When Co$_{6}$Ta$_{2}$B [Fm-3m, no. 225] (ferromagnetic configuration) is calculated with r²SCAN, the net magnetization is 0.11 μ_B/atom. We ran mBEEF on ZnFe$_{2}$RuC [P4/mmm, no. 123] (uniaxial strain ∥ [001]: +2.4%) and found that its net magnetization is 0.84 μ_B/atom. When Ga$_{4}$Mn [Im-3m, no. 229] ((110) biaxial strain, ε$_{∥}$ = +2%, ε$_{⊥}$ = 0) is calculated with DFT-LDA (remark: not the ground state), the net magnetization is 0.07 μ_B/atom. We ran LAK on TaFe6Cd [P4/mmm] and found that its net magnetization is 1.63 μ_B/atom. We ran TASK on Fe5Ga2Ge [I4/mmm] and found that its net magnetization is 1.51 μ_B/atom. We ran r²SCAN on MnNi5Ga4 [P4/mmm] (on the lattice of MnNi5Al4) and found that its net magnetization is 0.44 μ_B/atom. We ran GGA-PBEsol on Al$_{2}$Co$_{2}$AuFeTi$_{2}$ [P-4m2, no. 115] (-0.75% (001) biaxial strain) and found that its net magnetization is 0.00 μ_B/atom. We ran HSE on Al$_{5}$NiPt$_{2}$Co$_{2}$ [Amm2, no. 38] (uniaxial strain ∥ [010]: +2.4%) and found that its net magnetization is 0.23 μ_B/atom. We ran r²SCAN on Cu$_{4}$PtCo$_{3}$ [P2/m, no. 10] (-1.6% (001) biaxial strain) and found that its net magnetization is 0.73 μ_B/atom. We ran TM on Y2MnZrS6 [R3] and found that its net magnetization is 0.50 μ_B/atom. We ran DFT-LDA on hcp Ni [P63/mmc] (-3% biaxial strain in the (10-10) plane, other dimensions held) and found that its net magnetization is 0.57 μ_B/atom. In the lab, unstrained Ni (phase not stated) shows a saturation moment per atom of 0.62 μB (total moment, spin plus orbital). We ran HSE on Ni$_{2}$Pt$_{2}$Co$_{3}$Mn [P-4m2, no. 115] (external pressure of 4 GPa) and found that its net magnetization is 1.51 μ_B/atom. When PtMn [P4/mmm] (+3% biaxial strain in the (100) plane, other dimensions held) is calculated with AM05, the net magnetization is 0.00 μ_B/atom. We ran GGA-PBEsol on Co$_{2}$Fe$_{3}$Mn$_{2}$ [I4mm, no. 107] (remark: doubtful) and found that its net magnetization is 0.72 μ_B/atom. When Ni$_{2}$PdPt$_{2}$Co$_{3}$ [Pmmm, no. 47] (uniaxial strain ∥ [001]: +2.4%) is calculated with DFT-LDA, the net magnetization is 1.02 μ_B/atom. We ran PBE+U on Sb$_{6}$CrP$_{2}$O$_{16}$ [C2, no. 5] and found that its net magnetization is 0.08 μ_B/atom.